Calculated properties

HoCoO3 in Pnma
functional: PBE+U
E_form: -2.7 eV atom⁻¹

monoclinic Zn2PI in Cm
functional: DFT-PBE
E_form: -0.2 eV atom⁻¹

hexagonal Nb2GeSn in P-6m2
functional: PET-MAD-S 1.6 (machine-learned potential)
E_form: -0.2 eV atom⁻¹

Pb2SSe in Amm2
functional: r²SCAN+rVV10
E_form: -0.7 eV atom⁻¹

tetragonal TlYSn2O6 in I-42m
functional: MACE-MPA-0 (machine-learned potential)
E_form: -2.0 eV atom⁻¹

orthorhombic CuSbH4 in Cmmm
functional: rev-vdW-DF2
E_form: 0.5 eV atom⁻¹

CsKGe2Cl6 in P4/mmm
functional: DFT-PBE
remark: doubtful: it includes the strain energy of another functional's geometry
E_form: -1.3 eV atom⁻¹

W3Cr5 in Cmm2
functional: DFT-r2SCAN
E_form: 0.3 eV atom⁻¹

tetragonal In3GaTe4 in I422
functional: DFT-PBEsol
E_form: -0.2 eV atom⁻¹

HfMn3Fe3Ge6 in P2
functional: PET-OMat-S (machine-learned potential)
E_form: -0.3 eV atom⁻¹

monoclinic Zn6GaAl3O12 in Cm
functional: DFT-PBEsol
E_form: -2.0 eV atom⁻¹

monoclinic WTiMo2Te8 in Pm
functional: PET-MAD-S 1.6 (machine-learned potential)
remark: doubtful: it includes the strain energy of another functional's geometry
E_form: -0.3 eV atom⁻¹